When the reaction CHOH* → CH* + OH* on Mo(110) is calculated with harmonic transition-state theory on RPBE//rev-vdW-DF2, the decadic logarithm of the forward rate coefficient in s⁻¹ at 200 °C is 11.8, the decadic logarithm of the forward rate coefficient in s⁻¹ at 300 °C is 12.1, the decadic logarithm of the forward rate coefficient in s⁻¹ at 400 °C is 12.3 and the log10 of the reverse rate coefficient in s⁻¹ per surface site at 300 °C, for unit coverages of the reacting species is -6.6.
We ran RPBE//r²SCAN+rVV10 on the etch step HCl(g) → Cl (on 1 Si) + H (on 1 N) (HCl splitting its H-Cl bond, starting over Si and N) on clean β-Si3N4(0001) surface (1.50 nm² supercell) (remark: not checked against measurements; the surface is metastable, as it has a lower form) and found that its reactant adsorption energy (negative if bound) is -0.19 eV and its E_rxn (product minus isolated reactants) is -2.89 eV.
When an otherwise bare amorphous InGaZnO4 slab carrying 7.7 adsorbed HCl per nm² (surface unit cell of 1.16 nm²) is calculated with r²SCAN+rVV10 (remark: a rebuilt layer, which a real surface needn't reach; from a provisional projection; one patch of a glass that a learned potential made), the mean Cl-Zn ICOHP (added Cl bonded to 1 Ga and 1 Zn) is -1.32 eV, the mean Cl-Zn bond order ICOBI (added Cl bonded to 1 Ga and 1 Zn) is 0.20, the mean Cl-Ga ICOHP (added Cl bonded to 1 Ga and 1 Zn) is -5.08 eV and the mean Cl-Ga bond order ICOBI (added Cl bonded to 1 Ga and 1 Zn) is 0.61.
When substitutional tungsten (W_Ga) near the interface in an amorphous Al2O3-on-InGaZnO4 stack, both layers amorphous (d_int = 2.4 Å (in a-InGaZnO4, from interface #1)) is calculated with HSE (remark: one site in one model; shallow levels aren't counted), the charge state stable throughout the band gap of amorphous InGaZnO4 is 3 e.
When the reaction Ru(acac)(CO)* → Ru(acac)* + CO* on Ru(10-11) (acac: acetylacetonate) is calculated with harmonic transition-state theory on rev-vdW-DF2 (remark: this method missed its lab check on barriers), the decadic logarithm of the forward rate coefficient in s⁻¹ at 200 °C is 7.9, the decadic logarithm of the forward rate coefficient in s⁻¹ at 300 °C is 8.8 and the decadic logarithm of the forward rate coefficient in s⁻¹ at 400 °C is 9.5.
When the reaction WF6 → WF5* + F* at a full inhibitor layer of acetic acid (bound by AcOH + OH* → C2H3O2* + H2O; 3.4 per nm²) on amorphous SiO2 with 4.1×10¹⁴ OH/cm² (1.45 nm² surface unit cell) is calculated with HSE06-D3(BJ)//r²SCAN+rVV10 (remark: not checked against measurements; one patch of a glass that a learned potential made; other bonds change too; the slab has a lower form), the energy change of reaction from isolated reactants to adsorbed products is -0.14 eV.
We ran r²SCAN on glide on (111) with slip vector 1/6[11-2] in BAs [F-43m, no. 216] (glide set, 2% biaxial tensile strain in the slip plane) (remark: not checked against measurements) and found that its γ_usf with in-plane atomic positions held fixed and relaxation along the plane normal is 2279 mJ/m², its position of the unstable stacking fault as a fraction of the slip vector (normal relaxation only) is 0.5, its ideal shear strength (atoms relaxed only normal to the slip plane) is 38.57 GPa and its generalised stacking fault energy at complete slip, with relaxation restricted to the normal direction is 102 mJ/m².
When the ligand transfer F* + Ga(CH3)3 → CH3* + GaF(CH3)2, which hands CH3 to a top Hf atom (originally bonded to 5 F and 3 O) on fluorinated monoclinic HfO2(-111), with 18.3 F per nm² (1.31 nm² cell) is calculated with ωB97M-V//r²SCAN+rVV10 (remark: not checked against measurements; the starting site has a lower form; the surface is metastable, as it has a lower form), the adsorption energy before reaction (negative if bound) is -0.60 eV, the net reaction energy including product desorption, relative to the separated reactants is 0.97 eV, the final-state energy before desorption, relative to the separated reactants is 0.03 eV and the desorption energy of the gaseous reaction product is 0.94 eV.
When an ordered monolayer of the carboxylic acid C7H5F9O2 (R-COOH → RCOO* + ½ H2, R = 1H,1H,2H,2H-perfluorohexyl) on bare Cu(111) (3.64 molecules per nm², 2 per cell) is calculated with BEEF-vdW on rev-vdW-DF2 geometries (remark: this kind of calculation missed its lab check; such changes were mostly too negative), the work function change upon coating is 1.25 eV.
We ran optB88-vdW//rev-vdW-DF2 on the reaction Ti(CH3CH(CH3)O)* + H* → Ti* + CH3CH(CH3)OH* on Si-terminated C49-TiSi2(021) (axes a < c < b) (remark: this method puts whole depositions too far uphill) and found that its energy of reaction with all species adsorbed separately is 1.97 eV.
We ran transition-state theory with Eckart tunneling on PW6B95-D3(BJ)//ωB97X-D3(BJ) on the gas-phase protolysis Ir(EtCp)(cod) + HI → Ir(cod)I + EtCpH (EtCpH: 1-ethylcyclopentadiene, cod: 1,5-cyclooctadiene) (remark: the same calculation in ωB97M-V missed its lab check on rates) and found that its common logarithm of the high-pressure limiting rate coefficient in cm³ molecule⁻¹ s⁻¹ at 100 °C is -22.3, its common logarithm of the high-pressure limiting rate coefficient in cm³ molecule⁻¹ s⁻¹ at 200 °C is -20.5, its common logarithm of the high-pressure limiting rate coefficient in cm³ molecule⁻¹ s⁻¹ at 300 °C is -19.4 and its common logarithm of the high-pressure limiting rate coefficient in cm³ molecule⁻¹ s⁻¹ at 400 °C is -18.6.
When an initially adsorbate-free β-Ga2O3(010) surface in a rearranged configuration, carrying adsorbed H at 10.2/nm² (surface unit cell of 1.37 nm²) is calculated with RPBE//r²SCAN+rVV10 (remark: a rebuilt layer, which a real surface needn't reach), the change in the vacuum level from the unmodified surface, with potentials aligned deep in the slab is -1.47 eV.
We ran HSE06-D3(BJ)//r²SCAN+rVV10 on tricarbonyl(trimethylenemethane)ruthenium adsorbed on a full inhibitor layer of bis(dimethylamino)dimethylsilane (bound by SiMe2(NMe2)2 + H* → SiC4H12N* + C2H7N; 1.8 per nm²), less one molecule per cell, on amorphous Al2O3 with 7.2×10¹⁴ OH/cm² (1.11 nm² surface unit cell) (remark: not checked against measurements; one patch of a glass that a learned potential made; the slab has a lower form) and found that its adsorption energy for molecular (undissociated) adsorption, negative if favourable is -0.84 eV.
When La in place of Hf at the 180° domain wall on (010) in polar orthorhombic (Pca21) Hf0.5Zr0.5O2 (with the tetragonal pattern kept and the polar layers in register, cations ordered in planes that alternate along c, at -2% biaxial strain across the polar axis, charge -1, defect at (0, 0, 0) of the non-polar parent's cell, one defect per 53 Å² of wall) is calculated with PBEsol on r²SCAN+rVV10 geometries (remark: not checked against measurements; the periodic cell distorts the wall's potential step; a lower state, in which the wall leaves or distant rows reverse, isn't counted; uncorrected for its images' field, which can attract the wall), the defect–domain-wall binding energy (positive = attractive) is 0.426 eV.
We ran RPBE//rev-vdW-DF2 on AlCpCl adsorbed on Al-terminated RuAl(100) (remark: the same calculation in rev-vdW-DF2 missed its lab check) and found that its formation energy referenced to solid Al and gas-phase CH4, HCl and H2 is 5.15 eV.
When the gas-phase reaction BeEt2 → BeEt + Et is calculated with PBE0-D3(BJ) (remark: not checked against measurements), the bond dissociation enthalpy (BDE) at 298 K is 343.6 kJ mol⁻¹ and the ΔS_rxn at 298 K and 1 bar is 174 J/(mol K).
When the reaction SiI4* → SiI3* + I* on Co/Si-terminated CoSi(100) is calculated with harmonic transition-state theory on r²SCAN+rVV10//rev-vdW-DF2 (remark: the same calculation in rev-vdW-DF2 missed its lab check on barriers; an adsorbate has partly split; the slab's lower magnetic state isn't used; further bonds break past the saddle), the decadic logarithm of the forward rate coefficient in s⁻¹ at 200 °C is 12.2, the decadic logarithm of the forward rate coefficient in s⁻¹ at 300 °C is 12.2 and the decadic logarithm of the forward rate coefficient in s⁻¹ at 400 °C is 12.3.
We ran PBEsol on r²SCAN geometries on the ISF lying in the (111) plane of BN [F-43m, no. 216] (2% biaxial tensile strain in the plane) and found that its potential energy offset for electrons across the fault, cation-face side minus anion-face side is 0.113 eV.
We ran rev-vdW-DF2 on an adlayer of atomic O on Mo/Si-terminated tetragonal MoSi2(110) (1.25 nm² cell) and found that its electron work function at a surface coverage of 11.2 nm⁻² is 5.59 eV, its average net Bader charge on each adsorbate at 11.2 nm^-2 is -1.55 e, its electron work function at a surface coverage of 13.6 nm⁻² is 5.93 eV, its average net Bader charge on each adsorbate at 13.6 nm^-2 is -1.54 e, its electron work function at a surface coverage of 16.8 nm⁻² is 6.23 eV and its average net Bader charge on each adsorbate at 16.8 nm^-2 is -1.54 e.
We ran HSE on polar o-HfO2 with 3.12% of the cations replaced by Te (fully relaxed Hf31TeO64 supercell, one special quasi-random structure) (remark: not checked against measurements) and found that its mean optical dielectric constant is 4.48.
We ran ωB97M-V/C-PCM//B3LYP-D4 on the aqueous oxidation of the Si-H bond of SiH-H on an edge of a ten-atom cage cut from silicon and capped with H, as on a (100) face (a cluster model of silicon) by H2O2 (3 extra explicit H2O, [etchant] = 1 M, one-step oxidation, not the lowest path found) (remark: this method missed its lab check; probably too high, as this functional overestimates saddles with a long O-O bond) and found that its Gibbs free energy barrier at 25 °C (largest rise from the reactants or any preceding minimum) is 181.1 kJ mol⁻¹.
We ran r²SCAN on r²SCAN+rVV10 geometries on a Xe atom (no bond to the surface) of reacted XeF2 (split into Xe (with no bond to the surface) and 2 × F (on Si)) on hydrogen-passivated Si(110) surface with one H per outermost Si atom (at a coverage of 0.80/nm²) (remark: other products may be lower) and found that its Bader charge on Xe in the ground state is 0.01 e, its Bader charge of Xe with the core hole (hole charge included) is 0.97 e and its increase in the adsorbate's Bader electron population with the core hole (an overestimate of the charge transfer) is 0.07.
We ran transition-state theory on optB88-vdW//r²SCAN+rVV10 on the reaction C4H9O2* + H2O → C4H10O2 + OH* at a full inhibitor layer of butanal (bound by butanal + H* → C4H9O*; 3.0 per nm²) on hydroxylated monoclinic ZrO2(-111), with 4.5 bridging OH per nm² (1.33 nm² cell, gas at 10 Pa) (remark: r2SCAN+rVV10 missed its lab check on layers' densities and losses; a higher saddle may lie on the way) and found that its Arrhenius activation energy of the surface reaction starting from the adsorbed state at 250 °C is 1.22 eV, its log10 of the forward rate constant from the adsorbed state (s⁻¹) at 250 °C is 0.7, its log k_b (base 10, backward reaction, s⁻¹) at 250 °C is 10.9 and its log10 of the reactive uptake coefficient at 250 °C is -11.9.
When an O atom (bonded to 3 In; 3.61 Å from the defect) at interstitial H (charge +1; as a hydroxyl; nearest metals In at 2.5 Å, Ga at 2.6 Å, In at 2.7 Å, In at 2.7 Å and In at 2.8 Å) in amorphous In-Ga-Zn oxide (In:Ga:Zn = 3:1:1) is calculated with r²SCAN (remark: not checked against measurements; a learned potential made the glass; without the cell's charged background, about 0.2 eV higher per unit of positive charge; with the core hole its sign may differ), the O 1s binding energy shift without final-state effects, relative to the O average in the defect-free film is -0.11 eV and the ΔE_B(O 1s, initial state) with respect to the same site in the defect-free cell is 0.28 eV.